1. ordered Sn₀.₈₇₅Ge₀.₁₂₅ (Cm, no. 8), pressure: 6 GPa: DFT (r2SCAN) longest Ge–neighbour distance in the first coordination sphere 2.626 angstrom, volumetric strain -9.905 %
2. Ge2Sn4SiC (Amm2), +0.8% uniaxial strain along [100]: DFT (r2SCAN) longest Ge–neighbour distance in the first coordination sphere 2.071 angstrom, mean lateral strain ε_lat -0.194 %
3. Sc2SiGeO7 (Cm), -1.5% biaxial strain in the (001) plane: DFT (r2SCAN) longest Ge–neighbour distance in the first coordination sphere 1.746 angstrom, out-of-plane strain ε⊥ for the (001) orientation 1.507 %
4. Si₆CSn₂Ge₃ (C2, no. 5), -1.6% (001) biaxial strain: DFT (r2SCAN) longest Ge–neighbour distance in the first coordination sphere 2.523 angstrom, out-of-plane strain ε⊥ for the (001) orientation 0.964 %
5. ordered Sn₀.₅Ge₁.₅C (Cm, no. 8), pressure: 2 GPa: DFT (r2SCAN) longest Ge–neighbour distance in the first coordination sphere 2.052 angstrom, volumetric strain -1.939 %
6. epsilon1-Cu₃Ge, +0.75% (001) biaxial strain: DFT (r2SCAN) longest Ge–neighbour distance in the first coordination sphere 2.652 angstrom, out-of-plane strain ε⊥ for the (001) orientation -0.884 %
7. ordered SrRu₂GeAs₀.₅P₀.₅ (Amm2, no. 38), -1% (100) biaxial strain: DFT (r2SCAN) longest Ge–neighbour distance in the first coordination sphere 2.433 angstrom, out-of-plane strain ε⊥ for the (100) orientation 0.410 %
8. Sn₂Si₂CGe₃ (Amm2, no. 38), pressure: 4 GPa: DFT (r2SCAN) longest Ge–neighbour distance in the first coordination sphere 2.562 angstrom, volumetric strain -4.613 %
9. ordered Si₀.₅Ge₀.₅O₂ (P1, no. 1): hybrid DFT (HSE06) longest Ge–neighbour distance in the first coordination sphere 1.740 angstrom
10. Ge₄Sn₂S₄TeSe (Cm, no. 8), -1.5% (001) biaxial strain: DFT-PBEsol longest Ge–neighbour distance in the first coordination sphere 2.927 angstrom, out-of-plane strain ε⊥ for the (001) orientation 0.578 %
11. ordered W₀.₅Mo₀.₅Si₀.₅Ge₁.₅ (Cm, no. 8), uniaxial strain ∥ [100]: +0.5%: DFT (r2SCAN) longest Ge–neighbour distance in the first coordination sphere 2.756 angstrom, mean lateral strain ε_lat -0.086 %
12. Ge₃Se₄O₂ (P1, no. 1), -1.2% (010) biaxial strain: DFT (r2SCAN) longest Ge–neighbour distance in the first coordination sphere 1.787 angstrom, out-of-plane strain ε⊥ for the (010) orientation 0.940 %